First-principles data

Calculations on Sn2Ag4Te5 (R-3m) with r2SCAN+rVV10 yield an imaginary part of the interband dielectric function at 0.5 eV of 36, an imaginary part of the interband dielectric function at 0.75 eV of 22, an imaginary part of the interband dielectric function at 1 eV of 13, an imaginary part of the interband dielectric function at 1.25 eV of 10, an imaginary part of the interband dielectric function at 1.5 eV of 9.5 and an imaginary part of the interband dielectric function at 2 eV of 19.
Calculations on AuBi4Te7 (P-3m1) with r2SCAN+rVV10 yield an imaginary part of the interband dielectric function at 3 eV of 20 and an imaginary part of the interband dielectric function at 5 eV of 2.7.
With r²SCAN, we obtain for BaSrAuGe2Si (Fmmm) an imaginary part of the interband dielectric function at 3 eV of 11 and an imaginary part of the interband dielectric function at 5 eV of 6.7.
Calculations on Sr2NiGa3Ge4 (P-4m2) with r²SCAN yield an imaginary part of the interband dielectric function at 0.5 eV of 73, an imaginary part of the interband dielectric function at 0.75 eV of 46, an imaginary part of the interband dielectric function at 1 eV of 30, an imaginary part of the interband dielectric function at 1.25 eV of 22, an imaginary part of the interband dielectric function at 1.5 eV of 22 and an imaginary part of the interband dielectric function at 2 eV of 17.
With r²SCAN, we obtain for HfRh6SiP3 (P-6) an imaginary part of the interband dielectric function at 3 eV of 16 and an imaginary part of the interband dielectric function at 5 eV of 10.
With r²SCAN, we obtain for PdRh3La2Sb4 (P-4m2) an imaginary part of the interband dielectric function at 0.5 eV of 60, an imaginary part of the interband dielectric function at 0.75 eV of 31, an imaginary part of the interband dielectric function at 1 eV of 24, an imaginary part of the interband dielectric function at 1.25 eV of 18, an imaginary part of the interband dielectric function at 1.5 eV of 15 and an imaginary part of the interband dielectric function at 2 eV of 11.
With r²SCAN, we obtain for Al3Au2Y (C2/m) an imaginary part of the interband dielectric function at 0.5 eV of 84, an imaginary part of the interband dielectric function at 0.75 eV of 53, an imaginary part of the interband dielectric function at 1 eV of 41, an imaginary part of the interband dielectric function at 1.25 eV of 27, an imaginary part of the interband dielectric function at 1.5 eV of 20 and an imaginary part of the interband dielectric function at 2 eV of 17.
Calculations on PuAlSiH (P-6m2) with r²SCAN yield an imaginary part of the interband dielectric function at 3 eV of 17 and an imaginary part of the interband dielectric function at 5 eV of 12.
Calculations on AlB2-type YbSi2 with r²SCAN yield an imaginary part of the interband dielectric function at 3 eV of 8.6 and an imaginary part of the interband dielectric function at 5 eV of 12.
With r²SCAN, we obtain for face-centered cubic Tl an imaginary part of the interband dielectric function at 3 eV of 5.5 and an imaginary part of the interband dielectric function at 5 eV of 3.7.
With r²SCAN, we obtain for NiAsP (Pmn2_1) an imaginary part of the interband dielectric function at 3 eV of 26 and an imaginary part of the interband dielectric function at 5 eV of 8.8.
With r²SCAN, we obtain for CoNi4Zn5 (P4/mmm) an imaginary part of the interband dielectric function at 3 eV of 8.0 and an imaginary part of the interband dielectric function at 5 eV of 7.1.
Calculations on Sc5IrZn4 (P4/mmm) with r²SCAN yield an imaginary part of the interband dielectric function at 3 eV of 9.9 and an imaginary part of the interband dielectric function at 5 eV of 10.
With r²SCAN, we obtain for AgPd2Sc4 (R-3m) an imaginary part of the interband dielectric function at 0.5 eV of 89, an imaginary part of the interband dielectric function at 0.75 eV of 53, an imaginary part of the interband dielectric function at 1 eV of 29, an imaginary part of the interband dielectric function at 1.25 eV of 18, an imaginary part of the interband dielectric function at 1.5 eV of 11 and an imaginary part of the interband dielectric function at 2 eV of 9.4.
Calculations on LaPdBi2 (I4/mmm) with r2SCAN+rVV10 yield an imaginary part of the interband dielectric function at 0.5 eV of 75, an imaginary part of the interband dielectric function at 0.75 eV of 50, an imaginary part of the interband dielectric function at 1 eV of 29, an imaginary part of the interband dielectric function at 1.25 eV of 19, an imaginary part of the interband dielectric function at 1.5 eV of 15 and an imaginary part of the interband dielectric function at 2 eV of 15.
Calculations on YZrAu4 (P4/mmm) with r²SCAN yield an imaginary part of the interband dielectric function at 0.5 eV of 21, an imaginary part of the interband dielectric function at 0.75 eV of 14, an imaginary part of the interband dielectric function at 1 eV of 20, an imaginary part of the interband dielectric function at 1.25 eV of 25, an imaginary part of the interband dielectric function at 1.5 eV of 20 and an imaginary part of the interband dielectric function at 2 eV of 22.
With r²SCAN, we obtain for Ag4Pt2Ba3 (C2/m) an imaginary part of the interband dielectric function at 3 eV of 9.0 and an imaginary part of the interband dielectric function at 5 eV of 3.7.
Calculations on Sr2GaAl (P21/m) with r²SCAN yield an imaginary part of the interband dielectric function at 0.5 eV of 24, an imaginary part of the interband dielectric function at 0.75 eV of 17, an imaginary part of the interband dielectric function at 1 eV of 16, an imaginary part of the interband dielectric function at 1.25 eV of 21, an imaginary part of the interband dielectric function at 1.5 eV of 16 and an imaginary part of the interband dielectric function at 2 eV of 11.
Calculations on GaCu8Ge2 (Immm) with r²SCAN yield an imaginary part of the interband dielectric function at 3 eV of 12 and an imaginary part of the interband dielectric function at 5 eV of 7.2.
Calculations on Rh4MgSr2Sb3 (P-4m2) with r²SCAN yield an imaginary part of the interband dielectric function at 0.5 eV of 53, an imaginary part of the interband dielectric function at 0.75 eV of 38, an imaginary part of the interband dielectric function at 1 eV of 32, an imaginary part of the interband dielectric function at 1.25 eV of 21, an imaginary part of the interband dielectric function at 1.5 eV of 16 and an imaginary part of the interband dielectric function at 2 eV of 16.
Calculations on Rh5Fe4 (I4/mmm) with r²SCAN yield an imaginary part of the interband dielectric function at 3 eV of 16 and an imaginary part of the interband dielectric function at 5 eV of 6.4.
Calculations on MgAg2Ga (P4/mmm) with r²SCAN yield an imaginary part of the interband dielectric function at 3 eV of 11 and an imaginary part of the interband dielectric function at 5 eV of 2.5.
Calculations on InSr2N (Cmcm) with r2SCAN+rVV10 yield an imaginary part of the interband dielectric function at 0.5 eV of 52, an imaginary part of the interband dielectric function at 0.75 eV of 17, an imaginary part of the interband dielectric function at 1 eV of 7.7, an imaginary part of the interband dielectric function at 1.25 eV of 6.5, an imaginary part of the interband dielectric function at 1.5 eV of 6.3 and an imaginary part of the interband dielectric function at 2 eV of 10.
Calculations on InAu2Ba (R-3m) with r²SCAN yield an imaginary part of the interband dielectric function at 0.5 eV of 57, an imaginary part of the interband dielectric function at 0.75 eV of 31, an imaginary part of the interband dielectric function at 1 eV of 18, an imaginary part of the interband dielectric function at 1.25 eV of 12, an imaginary part of the interband dielectric function at 1.5 eV of 8.7 and an imaginary part of the interband dielectric function at 2 eV of 7.2.